Calculated properties

Crystal	Symmetry	Case	Functional	Result
Ca4Si2Se7S	Pm, No. 6	-	PBEsol0	calculated bandgap energy 4.0 eV
hexagonal close-packed Ir	-	biaxially strained by +2.4% in the (11-20) plane	MEAM (force field)	strain energy E_s 36.95 meV atom⁻¹; average in-plane stress (tensile positive) 16.76 GPa
Mg3Cd3Pt4Au2	I4/mmm, No. 139	-	r2SCAN+SOC	volume per atom 17 Å³/atom
Cu2CdSiSe2Te2	C2, No. 5	-	HISS	electron band mass 0.15 m_e